DFT results

At the PBE level, CaMg2As2 in C2/m, No. 12 shows a total (electronic + ionic) dielectric constant of 16.3.
According to PBEsol, ordered Mg0.5Cd0.5Se0.5S0.5 in Cm, No. 8 has a total (electronic + ionic) dielectric constant of 8.5.
Experiment gives BaTi0.5Hf0.5O3 (alloy, amorphous) a static permittivity of 18 (film, at 100 kHz, as deposited at 400 C, approximate, capacitance-voltage). At the PBEsol level, ordered BaTi0.5Hf0.5O3 in Fm-3m, No. 225 shows a total (electronic + ionic) dielectric constant of 70.6.
According to PBE, CsAlO2 in Fd-3m, No. 227 has a total (electronic + ionic) dielectric constant of 13.2.
At the PBEsol level, RbKS3 in Cmc21 shows a total (electronic + ionic) dielectric constant of 7.4.
According to PBEsol, Mg3ZnSiGeO8 in P3m1 has a total (electronic + ionic) dielectric constant of 10.0.
Experimentally, Sc2O3 (phase not stated) has a static permittivity of 14 (single crystal, 298 K, 50 Hz to 50 kHz). According to PBEsol, Sc2O3 in R-3c has a total (electronic + ionic) dielectric constant of 20.4.
According to PBE, MgZn3O4 in Pm-3m has a total (electronic + ionic) dielectric constant of 23.0.